Computed values

[r²SCAN] YLa2Mg5(110) slab [I4/mmm], 10.3 Å film: mean NN distance = 3.183 angstrom, slab thickness between the outermost nuclei = 8.480 angstrom, shortest nearest-neighbor distance = 3.107 angstrom
[LDA] Au2CaBa [Fm-3m]: lowest zone-centre optic mode frequency (negative when imaginary) = 59.63 cm^-1
[MS1] VZnO3(001) slab [P-1], 10.0 Å film: highest spin magnetic moment among all atomic sites = 1.006 Bohr magnetons
[r²SCAN+D3(BJ)-ATM] Ag2GeSSe2(100) slab [Cmc21], 18.2 Å film: VBM depth below vacuum = 5.57 eV
[GGA-PBEsol] NiPdCo4(11-20) slab [P-6m2], 7.6 Å film: calculated energy gap = 0.00 eV
[PBEsol+SOC] VNbLi2Se4(11-20) slab [P-6m2], 3.4 Å film: surface energy γ = 0.98 J m⁻²
[GGA-PBEsol] Al3Nb2(100) slab [C2/m], 10.4 Å film: E_vac − EF = 4.12 eV
[MS-PBEl] GaZr2Y, thin (110)-oriented layer, about 8 Å thick (on the ordered crystal's own axes), with Ta for the outermost Zr: mean density of states in a window of roughly ±0.2 eV centred on EF = 1.283 states/eV per atom
[BEEF-vdW] Al2Fe2La2C [C2/m] (remark: doubtful: it includes the strain energy of another functional's geometry): formation energy = -0.28 eV per atom
[r²SCAN] IrNb8 [Fmmm]: mean density of states in a window of roughly ±0.4 eV centred on EF = 0.837 states/eV per atom
[GGA-PBEsol] SnCrO4(100) slab [I-4m2], 7.6 Å film: VBM depth below vacuum = 5.27 eV
[GGA-PBEsol] Sr2Zn3SnGe4 [P-4m2], neutral Ge-on-Zn antisite (5-fold site), 30-atom cell: mean density of states in a window of roughly ±0.4 eV centred on EF = 0.287 states/eV per atom